Calculated properties

Calculations on the gas-phase dissociative ionization e⁻ + 1,2,4,5-C6H2F4 → C6H2F3⁺ (SMILES Fc1[c]cc(F)c(F)c1) + F + 2 e⁻ (parent molecule: 1,2,4,5-tetrafluorobenzene) with CCSD(T)//ωB97X-D3(BJ) yield a thermochemical threshold energy at 0 K of 14.66 eV.
Calculations on the reaction In-O-H* + Sn(NMe2)4 → In-O-Sn(NMe2)3* + HNMe2 (next cycle's ligand exchange; following O-H* + InMe3 → O-InMe2* + CH4 and then O-InMe2* + H2O → O-InMe(OH)* + CH4 and then O-InMe(OH)* + H2O → O-In(OH)2* + CH4; the grafted In is bonded to one O and one OH of the surface) on α-cristobalite SiO$_{2}$(101) surface with 4.9 single silanol groups/nm² (lateral cell size 1.63 nm²) with r2SCAN+rVV10 (remark: the starting surface has a lower form) yield a highest occupied level of the slab (before the step, relative to vacuum) of -7.62 eV, a lowest unoccupied level of the slab (before the step, relative to vacuum) of -2.60 eV and a change in the cell's outward dipole (at the transition state, from the surface before the step) of 0.49 e Å.
With HSE06 (partly with r2SCAN force constants) + T-matrix and Boltzmann transport, we obtain for the Co$_{C}$ defect in diamond (C) (q = -2, S = 3/2, without phonon–carrier scattering, n$_{def}$ = 1×10²⁰ cm⁻³) (remark: the same calculation in r2SCAN missed its lab check on dopants that give free carriers; leaves out scattering by the defect's spin or reorientation; from a small supercell, whose images affect the defect strongly) a mean phonon-defect scattering rate from the mass change alone (4 THz) of 0.78 ns⁻¹, a mean phonon-defect scattering rate from the mass change alone (6 THz) of 5.9 ns⁻¹, a mean phonon-defect scattering rate from the mass change alone (8 THz) of 38 ns⁻¹, a mean phonon-defect scattering rate from the mass change alone (12 THz) of 370 ns⁻¹, a mean phonon-defect scattering rate from the mass change alone (16 THz) of 91 ns⁻¹ and a mean phonon-defect scattering rate from the mass change alone (24 THz) of 74 ns⁻¹.
Calculations on Se on P's site next to interstitial H in zinc-blende InP [F-43m] (in its lowest form at each charge) with DD-r2SCAN (remark: the pair may not be bound) yield a lowest principal value of the elastic dipole (positive if it expands the crystal) (charge +2, Fermi level at the valence band top) of 9.1 eV, a middle principal value of the elastic dipole (positive if it expands the crystal) (charge +2, Fermi level at the valence band top) of 9.9 eV and a highest principal value of the elastic dipole (positive if it expands the crystal) (charge +2, Fermi level at the valence band top) of 12.2 eV.
With HSE06 on r2SCAN geometries, we obtain for an O atom (bonded to 3 Ga; 3.94 Å from the defect) at an O vacancy holding one H (charge -1; as H on metal; the missing O was bonded to 3 Ga; nearest metals Ga at 1.6 Å, Ga at 1.7 Å, Ga at 2.2 Å, Ga at 3.2 Å and Ga at 3.3 Å) in a-Ga-Zn-O (cation ratio Ga:Zn = 5:1) (remark: such values missed their lab check; a learned potential made the glass; metals trap two of the electrons) a quadrupole coupling C_Q of ¹⁷O of 6.19 MHz.
Calculations on the recoil ejection of F from the surface of monolayer of MoS2, then modified (S replaced by F: 1.4 per nm²) (kick along the outward normal to the F atom, which has 3 F-Mo bonds to the surface and lies 0.27 Å below the highest atom, 1.40 nm² cell at 0 K, one trajectory after a recoil of 5.063 eV) with r2SCAN molecular dynamics (remark: the fragment may still share charge with the slab where its flight was stopped) yield a gain in potential energy (at 7.73 fs) of 0.86 eV, a gain in potential energy (at 16.59 fs) of 2.07 eV, a gain in potential energy (at 25.3 fs) of 2.77 eV, a gain in potential energy (at 37.49 fs) of 3.21 eV, a gain in potential energy (at 51.49 fs) of 3.42 eV and a gain in potential energy (at 64.27 fs) of 3.60 eV.
Calculations on a zero-bias MIM junction of FE Hf$_{0.5}$Zr$_{0.5}$O$_{2}$(001) (Pca2_1) with Mo(110) on both sides (8 cation planes thick, ordered alloy, bcc Mo strained to fit the film, abrupt single-domain model, polarization counted from cubic fluorite, with Zn in place of all the outermost cations and 1 O removed for each outermost cation at its top interface, at the bottom electrode) with r2SCAN+rVV10 (remark: this method missed its lab check; includes any change in the interface's bonding) yield a change in the electron barrier on polarization switching (pointing away from the electrode minus toward it) of 0.25 eV and an effective screening length of 0.022 Å.
With r2SCAN+rVV10, we obtain for the etch reaction SnF4(s) + 4 CH3SH(g) → Sn(SCH3)4(g) + 4 HF(g) of bulk SnF4 [I4/mmm] an overall reaction energy per atom removed of 1.57 eV.
With DFT-HSE06, we obtain for an O atom (bonded to 3 Hf at 2.02 to 2.25 Å; 2.3 Å from the defect's centre; 3.3 Å into the amorphous HfO2 from the SiO2/HfO2 interface nearest the channel's upper face) at an O vacancy (charge +2; 2.7 Å into the amorphous HfO2 from the SiO2/HfO2 interface nearest the channel's upper face) in a stack of film of HfO$_{2}$ on SiO$_{2}$-covered Si(001) (remark: one small model of the interface) an intrinsic-atomic-orbital (IAO) charge of O (ground state) of -0.77 e.
Calculations on loss of one F atom from adsorbed SiFCH3 to the surface, forming SiCH3* and F*, on Si-terminated Mo5Si3(110) with rev-vdW-DF2 (remark: this method missed its lab check) yield an activation barrier from the adsorbed reactant of 0.76 eV.
With DFT-HSE06, we obtain for In$_{Hf}$–H$_{i}$ in monoclinic HfO$_{2}$ (net magnetization 1 μB (q = -1), 0 μB (q = -2), metastable geometry for q = -2) (remark: one charge is never the lowest (negative U); a lower electronic state was found; the pair isn't bound at some charges; one charge would lose its carrier to a band; such values missed their lab check) a relaxation energy (charge -1, from the geometry of charge -2) of 0.79 eV, a Huang Rhys factor (charge -1, from the geometry of charge -2) of 22, an effective phonon energy (charge -1, along the -1/-2 configuration coordinate) of 28 meV, a relaxation energy (charge -2, from the geometry of charge -1) of 0.57 eV, a Huang Rhys factor (charge -2, from the geometry of charge -1) of 14 and an effective phonon energy (charge -2, along the -1/-2 configuration coordinate) of 27 meV.
With r2SCAN+rVV10, we obtain for a Sn atom (in C4H13N2OSn; bonded to 2 N and O, and to 2 O of the surface) of the adsorbed product of the step O-Sn(NMe2)3* + H2O → O-Sn(NMe2)2(OH)* + HNMe2 (earlier: Sn(NMe2)4 binds at O-H and loses NMe2 as HNMe2) on hydroxylated wurtzite ZnO(0001), with 5.6 bridging OH per nm² (coverage 0.92 per nm²) (remark: the slab has an unscreened polarization field; the product may have lower forms) a shortest bond length Sn-N of 2.03 Å, a longest bond length Sn-N of 2.26 Å, a bond length Sn-O of 2.18 Å, a shortest bond length Sn-O (to the surface) of 1.94 Å, a longest bond length Sn-O (to the surface) of 2.07 Å and a height above the adsorbate-free surface's top heavy atom of 1.2 Å.
With PBEsol on HSE06 geometries, we obtain for a complex of a substitutional gold dopant and a vanadium interstitial in Si-I (charge +1, spin 1/2, about C2v symmetry, nucleus: Si with 3 Si at 2.35 to 2.39 Å, 1 V at 2.43 Å and 1 Au at 2.46 Å, 2.43 Å from the atom with the most spin, mean of 2 alike) (remark: the ground state is unsure; may be spin-contaminated) a net spin on the atom (in its Voronoi cell) of -0.029 electrons.
With HSE06 on r2SCAN geometries, we obtain for an In atom (bonded to 5 O; 2.96 Å from the defect) at interstitial H (charge +1; as a hydroxyl; nearest metals In at 2.5 Å, In at 2.6 Å, In at 2.6 Å, In at 3.0 Å and In at 3.4 Å) in In$_{2}$O$_{3}$ in the amorphous state (remark: such values missed their lab check, which had only other elements; a learned potential made the glass) a quadrupole coupling C_Q of ¹¹⁵In of -188 MHz.
With DFT-PBEsol, we obtain for diffusion of the interstitial C along the coincidence interface of C54 TiSi2(001) with bcc Ta(110) (matched at 6:15 surface cells, rotated by 10.7°, Ta strained by 1.6% and 0.2%, with a the shortest axis and c the longest) (remark: the same calculation in r2SCAN missed its lab check; an idealized interface; the defect probably lies lower away from the interface) a segregation energy from the same defect in bulk TiSi2 (negative if bound) of -3.06 eV.
With r2SCAN+rVV10, we obtain for an isolated Bi adatom on the bare MgO(100) surface (remark: this method missed its lab check on metal adatoms) an adsorption energy from the free atom (negative if bound) of -0.406 eV.